DFT results

Task: estimate the r²SCAN result for Zr at an W site in a-W₂N (site-averaged) (remark: not checked against measurements; a learned potential made the glass; some hops differ from the host atom's; sites were chosen for an easy hop of the host's atom).
Answer: Eb(solute–V_W), neighbouring pair, positive for attraction 0.56 eV

Task: estimate the HSE06 on r2SCAN geometries result for an O atom (bonded to 2 Ga and 1 Zn; to 1 In, 2 Ga and 1 Zn without the defect; 3.46 Å from the defect) at interstitial H (charge -1; as a hydroxyl; nearest metals Zn at 2.5 Å, Ga at 2.5 Å, Ga at 2.6 Å, Ga at 2.8 Å and Ga at 3.2 Å) in non-crystalline In–Ga–Zn oxide with [In]:[Ga]:[Zn] = 2:3:1 (remark: such values missed their lab check; a learned potential made the glass; metals trap two of the electrons, and in HSE06 such forms are almost never as stable as charge +1).
Answer: ¹⁷O QCC (C_Q) 4.73 MHz

Task: estimate the HSE06 result for a Si vacancy near the interface of SiO2 on Si(001) under 1.5% biaxial compression (depth 2.1 Å in Si (interface 1), site coordinated by 4 Si) (remark: one site in one model).
Answer: net spin polarization N↑ − N↓ in charge state 0 0.00 μB and shortest Si-Si distance across the vacancy in charge state 0 2.43 Å

Q: What does DD-PBE0 give for H_i in a-In-Ga-Zn-O (In:Ga:Zn = 2:1:1) (site-averaged) (remark: a learned potential made the glass; not checked against measurements)?
A: The lowest single-hop barrier for proton transfer to another O, charge +1 is 0.73 eV.

Q: What does r2SCAN-D4//ωB97X-D3(BJ) give for the gas-phase dissociative electron attachment e⁻ + SiCpMe → SiCp + CH3⁻ (remark: not checked against measurements)?
A: The thermodynamic energy threshold E_thr at 0 K is 2.82 eV.

Task: estimate the r2SCAN+rVV10 result for rutile TiO2 with 1 Zr for Ti in 8 formula units ((110) film clamped to the lattice of SnO2, space group Cm) (remark: not checked against measurements; functionals give different space groups; for one orientation of the dopants).
Answer: E(strained) − E(stress-free) 184.1 meV per formula unit, mean of the two in-plane principal stresses (tension taken as positive) 13.8 GPa, in-plane strain imposed via the basal lattice parameter (positive = tensile) 2.63 % and in-plane strain ε∥ applied via c (> 0 for tension) 6.98 %

Task: estimate the r2SCAN+rVV10 result for a C atom (bonded to H, 2 C and Ru, and to Mo of the surface; one of 2 alike) of intact adsorbed RuCp2 on bare Mo(110) (coverage 0.89 per nm²) (remark: partly dissociated, with a bond stretched by over 18%).
Answer: bond length d(C-H) 1.08 Å, shortest C-C bond distance 1.46 Å, maximum C–C bond length 1.51 Å, bond length d(C-Ru) 2.40 Å, bond length between adsorbate C and surface Mo 2.39 Å and height along the surface normal, measured from the adsorbate-free slab's topmost heavy atom 2.5 Å

Task: estimate the LC-ωPBE-D3(BJ)/SMD//B3LYP-D4 result for the reaction of SiH(SiH₃)₂-SiH₃ with H₂O₂/HF in water (Si-Si bond oxidation, silicon cluster model) (3 further explicit waters, etchant at 1 mol/L, its parts already together, an alternative to the lowest path found, one-step oxidation) (remark: this method missed its lab check).
Answer: Gibbs free energy barrier at 25 °C (largest rise from the reactants or any preceding minimum) 150.9 kJ/mol

Task: estimate the r²SCAN result for a vacancy of Sc next to interstitial H in cubic Sc2O3 (space group Ia-3) (in its lowest form at each charge) (remark: the pair may not be bound; its two charges lie on unlike sites or axes; not checked against measurements).
Answer: (2-/4-) CTL above the VBM 4.34 eV, pressure coefficient of the (-2/-4) charge transition level with respect to the valence band edge 34 meV/GPa and pressure coefficient of the (-2/-4) transition level relative to the conduction band, as depth below the CBM -25 meV/GPa

Q: What does r²SCAN give for a Ga atom (bonded to 4 O; 3.01 Å from the defect) at interstitial H (charge -1; as a hydroxyl; nearest metals Ga at 2.3 Å, Ga at 2.4 Å, Ga at 3.0 Å, Ga at 3.0 Å and Ga at 3.1 Å) in amorphous InGaZnO₄ with a low mass density of 5.53 g cm⁻³ (remark: such values missed their lab check; a learned potential made the glass; metals trap two of the electrons, and in HSE06 such forms are almost never as stable as charge +1; includes a lasting rearrangement of the glass)?
A: The ⁷¹Ga QCC (C_Q) is -14.0 MHz and the ηQ is 0.66.

Task: estimate the DD-r2SCAN result for the point defect Si_N in gallium nitride (GaN) (minimum-energy configuration at every charge state) (remark: not checked against measurements).
Answer: relaxation volume in charge state -1 with the Fermi level at the valence band maximum 18.4 Å³, relaxation volume for q = -1, EF at the CBM 12.4 Å³, strain derivative of the defect formation energy, dE_f/dε, for biaxial tension in the (001) plane, q = -1, EF at the VBM -321 meV/% and first derivative of the defect formation energy with respect to tensile strain, [100] uniaxial stress, q = -1, Fermi level pinned at the top of the valence band -108 meV/%

Task: estimate the RPBE result for diffusion of the Mo vacancy along the (103)[010] symmetric tilt grain boundary in C11b MoSi2 (remark: not checked against measurements).
Answer: defect formation energy at the boundary minus that of the same defect in bulk MoSi₂ -0.84 eV

Q: What does optB88-vdW//rev-vdW-DF2 give for *CHOH → *HCO + *H on C54-TiSi₂(111) (Si-terminated) (remark: not checked against measurements)?
A: The reaction energy E_rxn, non-interacting separate adsorbates is -0.85 eV.

Q: What does harmonic transition-state theory on r2SCAN+rVV10//rev-vdW-DF2 give for surface decomposition of CHCHCHCHCH* to CHCHCCHCH* + H* on the Si termination of NiSi₂(111) (remark: the same calculation in rev-vdW-DF2 missed its lab check on barriers)?
A: The log10 of the forward rate constant in s⁻¹ at 200 °C is 2.9, the log10 of the forward rate constant in s⁻¹ at 300 °C is 4.7, the log10 of the forward rate constant in s⁻¹ at 400 °C is 6.0 and the log10 of the reverse rate coefficient in s⁻¹ per surface site at 300 °C, for unit coverages of the reacting species is 1.3.

Task: estimate the HSE06 result for an As dangling bond (backed by one Al, one Ga and one In) near the interface of Al2O3 on As-terminated In0.5Ga0.5As(001) (1.1 Å into the In0.5Ga0.5As from interface 1, the upper As-terminated (001) face of In0.5Ga0.5As against Al2O3, total charge -1, reaction: As-H + H in a bond of the channel → bare As + H2) (remark: one path at one site in one model; the bonds that change differ from those named; the H2 is bound to the site; the end is hardly a minimum; not checked against measurements).
Answer: energy of the final state relative to the neutral dangling bond alone, H2 in the gas and an electron at the conduction edge of In0.5Ga0.5As 0.58 eV

Task: estimate the r²SCAN result for an N vacancy near the interface of SiO2 on Si3N4 (3.1 Å into the amorphous Si3N4 from interface 1, at a site bonded to 3 Si) (remark: one site in one model; one charge is only metastable; the glass itself may hold the carrier; the same calculation in HSE06 missed its lab check).
Answer: thermodynamic charge-state transition energy (+3/+2) measured from the valence band top of amorphous Si₃N₄ -0.14 eV, thermodynamic charge-state transition energy (+3/+1) measured from the valence band top of amorphous Si₃N₄ -0.31 eV and thermodynamic charge-state transition energy (+2/+1) measured from the valence band top of amorphous Si₃N₄ -0.48 eV